Simulation summary

At the r2SCAN molecular dynamics level, one impact of a neutral 25 eV Ar atom on clean (100) surface of silicon with buckled dimers in a p(2×2) arrangement (incident at 55° from the normal, on a line that passes 0.80 Å from Si at the top and 1.31 Å from Si 1.4 Å below the top, slab at 0 K) (remark: one trajectory, not a mean) shows a kinetic energy of the retained atoms at the end of the 537 fs run of 4.02 eV, a rise in the system's potential energy when the run ends at 537 fs of 5.67 eV and a heat carried away to the surrounding material via damping during the entire 537 fs simulation of 5.95 eV.